{"compound": "SrRu₂Ga₂", "space_group": "I4/mmm", "method": "HSE06", "computed band gap [eV]": 0.00}
{"compound": "YAgPb", "space_group": "P6₃/mmc", "method": "SevenNet-0 (machine-learned potential)", "remark": "doubtful: it relaxed to a cell whose proportions differ from the given one's by over 8%", "C44 [GPa]": 20.97, "polycrystalline Poisson's ratio ν (Hill average)": 0.368, "isotropic aggregate V_P [km/s]": 3.188, "polycrystalline shear wave velocity [km/s]": 1.457, "Debye temperature Θ_D from the average sound velocity [K]": 168.3}
{"compound": "CrPd₂Ag", "space_group": "P4/mmm", "system": "at 4 GPa", "method": "rVV10", "density of states within about 0.2 eV of the Fermi energy [states/eV per atom]": 0.782, "mean Fermi velocity ⟨v_F⟩ [10⁵ m/s]": 3.291, "spin polarisation in the vicinity of the Fermi level [%]": 69.59, "highest spin magnetic moment among all atomic sites [Bohr magnetons]": 3.321, "E_MCA (positive: easy axis, negative: easy plane) [meV atom⁻¹]": 0.018, "uniaxial magnetocrystalline anisotropy constant K_u (positive for easy axis) [MJ/m³]": 0.182}
{"compound": "Ag₄Ba₂SrCaBi₄", "space_group": "C2/m", "method": "PBEsol", "mean atomic volume [Å³ per atom]": 29.4}